DFT results

crystal  space group  case  functional  remark  substitution energy E_sub [eV]
SiTiN2  R-3m, #166  W_{Ti}, 1-in-7 replacement  PBEsol  doubtful: it includes the strain energy of another functional's geometry  3.2
Li6SbBi  R-3m, #166  Te_{Bi}, -0.5% equibiaxial strain in (0001) ∥ cubic {111}, replacing 1 in every 4  PBE  doubtful: it includes the strain energy of another functional's geometry  -0.4
ordered Ta0.5Nb0.5S1.5Se0.5  P3m1, #156  Sb_{Nb}, 1-in-4 replacement  PET-MAD-S 1.6 (machine-learned potential)  doubtful: it includes the strain energy of another functional's geometry  4.1
ordered Sn0.5Ge0.5N  Ima2, #46  In_{Sn}, 1-in-8 replacement  MACE-MPA-0+D3(BJ) (machine-learned potential)  -  0.2
Ga2InPAs2  Cm, #8  Ge_{P}, 1-in-5 replacement  PBEsol  doubtful  1.3
PtBaSi3  I4mm, #107  La_{Ba}, 1-in-5 replacement  PBEsol  -  -1.1
M'-TaYO4  -  Hf_{Y}, 1-in-4 replacement  PBE  doubtful: it includes the strain energy of another functional's geometry  2.5
MgZnO2  P3m1  Cu substituting for Zn (site 2 of 2), 1 in 8  PET-OMat-S (machine-learned potential)  -  2.5
TaMoCuAl5  P4/mmm  Ge substituting for Al (next to 6 Al, 2 Cu, 2 Mo and 2 Ta), 1 in 20  PBEsol  -  -0.1
hexagonal CdS  -  Ag_{Cd}, 1-in-18 replacement  r2SCAN+D4  doubtful: it includes the strain energy of another functional's geometry  2.4
AgP2  P21/c  Se substituting for P (5-fold site), 1 in 16  PET-OMat-S (machine-learned potential)  -  0.5
Zn5MgS3Te3  Pm, #6  Ga_{Zn} (site 2 of 5), 1-in-10 replacement  LDA  doubtful: it includes the strain energy of another functional's geometry  0.9